r2SCAN with HSE06 band edges predicts that magnesium replacing gallium (MgGa) in tetragonal AgGaS2 (at the allowed chemical potentials that minimize its formation energy) (remark: further charges may be stable) has a charge-state +1 formation energy (E_F at the VB maximum) of 1.75 eV, a charge-state 0 formation energy (E_F at the VB maximum) of 0.89 eV and a charge-state -1 formation energy (E_F at the VB maximum) of 1.32 eV. HSE06 hybrid DFT gives Zn2Ge2AsP3 (0 0 1) in C2, No. 5 (outermost layer half a plane of As, subsurface Zn, from the bulk band edges) a conduction band minimum below the vacuum level of 3.18 eV. r2SCAN meta-GGA predicts that the (111) surface of LaIn3 in Pm-3m (ending in LaIn3 over LaIn3) has a surface energy per unit area of 0.74 J/m². r2SCAN with HSE06 band edges predicts that Sr vacancy in SrNb4O11 in P6322 (remark: further charges may be stable) has a number of unpaired electrons in the +2 charge state of 2 and a number of unpaired electrons in the -2 charge state of 0.00. r2SCAN meta-GGA gives the (001) surface of LaY4In5 in P4/mmm (ending in half a plane of La over In) a tensile surface stress τ averaged over in-plane directions of 0.9 N/m. r2SCAN+rVV10 with HSE06 band edges predicts that a chlorine vacancy (VCl) in InSb2S4Cl in C2/m, No. 12 (at the allowed chemical potentials that minimize its formation energy) (remark: further charges may be stable) has a charge-state +1 formation energy (E_F at the VB maximum) of -0.21 eV, a charge-state 0 formation energy (E_F at the VB maximum) of 1.86 eV and a charge-state -1 formation energy (E_F at the VB maximum) of 3.72 eV. r2SCAN meta-GGA predicts that LaZnIn5 (1 1 2) in P4/mmm, No. 123 (outermost layer 2 In, subsurface LaZnIn) has a surface energy per unit area of 0.58 J/m². r2SCAN meta-GGA predicts that a neutral manganese vacancy (VMn) in Mn3N in Amm2, No. 38 (Mn-rich growth conditions, 4c site at fractional coordinates (0.32, 0, 0.39)) has an energy of formation of 1.91 eV. r2SCAN+rVV10 predicts that BaSrMgSbP (1 0 0) in Cmc2_1, No. 36 (outermost layer BaSrMgSbP, subsurface BaSrMgSbP) has a tensile surface stress τ averaged over in-plane directions of 0.6 N/m. r2SCAN meta-GGA predicts that carbon replacing boron neighboring a nitrogen vacancy (CB–VN) in hexagonal BN (remark: C_B–v_N can rearrange into a lower defect) has a binding energy of the complex (positive = bound) for C_B^1+ + V_N^1+ ⇌ (C_B–V_N)^2+ of -1.29 eV, a binding energy of the complex (positive = bound) for C_B^1+ + V_N^0 ⇌ (C_B–V_N)^1+ of 0.88 eV, a binding energy of the complex (positive = bound) for C_B^0 + V_N^0 ⇌ (C_B–V_N)^0 of 2.02 eV and a binding energy of the complex (positive = bound) for C_B^1- + V_N^1- ⇌ (C_B–V_N)^2- of 3.93 eV. PBE0 gives aluminum replacing gallium neighboring carbon replacing oxygen (AlGa–CO) in monoclinic Ga2O3 (remark: Al_Ga–C_O(+2) has rearranged away from the named sites; the host may rearrange around Al_Ga–C_O(+2); the host may rearrange around C_O(+2)) a binding energy of the complex (positive = bound) for Al_Ga^0 + C_O^2+ ⇌ (Al_Ga–C_O)^2+ of -0.16 eV. HSE06 hybrid DFT predicts that ZrMo2O8 (0 0 1) in C2/m, No. 12 (outermost layer O, subsurface Mo, from the bulk band edges) has a conduction band minimum below the vacuum level of 5.50 eV. r2SCAN+rVV10 predicts that a random alloy of Pt0.5Pd0.5Te2 in P-3m1 has an average volume per atom of 24.8 Å³ per atom. r2SCAN with HSE06 band edges predicts that a boron vacancy (VB) in Cu2AlBS4 in I-4, No. 82 (remark: further charges may be stable) has a number of unpaired electrons in the 0 charge state of 1, a number of unpaired electrons in the -1 charge state of 2, a number of unpaired electrons in the -2 charge state of 1 and a number of unpaired electrons in the -3 charge state of 0.00. r2SCAN with HSE06 band edges gives nitrogen replacing oxygen (NO) in Sr5Ga6O14 in P2_1/c, No. 14 (4e site (0.34, 0.24, 0.64)) a ZPL for capture of a valence-band hole (initial charge state -1) of 2.58 eV, a lattice reorganization energy λ (h⁺ capture, initial q = -1) of 1.07 eV, an avg. phonon energy (h⁺ capture at q = -1) of 45 meV, a S (Huang–Rhys, lower bound) for h⁺ capture at q = -1 of 23.5, a classical barrier height E_b for nonradiative h⁺ capture at q = -1 of 0.53 eV and a photoluminescence peak energy for radiative recombination of a valence-band hole with the defect in charge state -1 of 1.51 eV. HSE06 hybrid DFT predicts that nitrogen replacing oxygen (NO) in brookite TiO2 (8c site (0.18, 0.51, 0.35)) (remark: further charges may be stable) has an ε(3+/1−) − E_v of 1.91 eV and an E_c − ε(3+/1−) of 1.96 eV. r2SCAN with HSE06 band edges predicts that magnesium replacing aluminum (MgAl) in Ba8Al10O5(BO3)12 in P-1, No. 2 (2i Wyckoff site with reduced coordinates (0.4, 0.37, 0.19)) (remark: further charges may be stable) has a number of unpaired electrons in the 0 charge state of 1 and a number of unpaired electrons in the -1 charge state of 0.00. HSE06 hybrid DFT predicts that O vacancy in ZrTiO4 in P2/c (site 4g at 0.24 0.08 0.59) (remark: further charges may be stable) has an ε(2+/1+) − E_v of 3.74 eV, an E_c − ε(2+/1+) of 1.01 eV, an ε(1+/0) − E_v of 4.18 eV and an E_c − ε(1+/0) of 0.57 eV. r2SCAN with HSE06 band edges gives a sulfur vacancy (VS) in Ca3SeS2 in P-3m1, No. 164 (remark: further charges may be stable) a 300 K emission peak width (FWHM) for capture of a CBM electron by the +2 charge state of 0.41 eV. r2SCAN meta-GGA predicts that the (011) surface of CsTl in Fddd (ending in Cs over Cs and Cs) has a surface energy per unit area of 0.16 J/m². r2SCAN+rVV10 gives MgHg4Se5 (0 0 1) in I-4m2, No. 119 (outermost layer half a plane of Hg, subsurface Se, Hg, Se, Hg, Se and Mg and, on the other side, outermost layer half a plane of Hg, subsurface Se, Hg, Se and Mg) a mean surface energy γ of 0.25 J/m² and a mean direction-averaged surface stress (tensile positive) of 0.3 N/m. r2SCAN with HSE06 band edges gives a barium vacancy (VBa) in hexagonal perovskite BaNiO3 an ε(2+/2−) − E_v of 0.74 eV and an E_c − ε(2+/2−) of 2.51 eV. r2SCAN with HSE06 band edges predicts that a barium vacancy (VBa) in double perovskite Ba2CaTeO6 (remark: further charges may be stable) has a 300 K emission peak width (FWHM) for capture of a CBM electron by the -1 charge state of 0.63 eV. r2SCAN with HSE06 band edges predicts that O vacancy in YInO3 in P63cm (site 6c at 0.31 0 0.1, in the growth that favours it most) (remark: further charges may be stable) has an energy of defect formation with the Fermi level at the gap centre of -0.35 eV.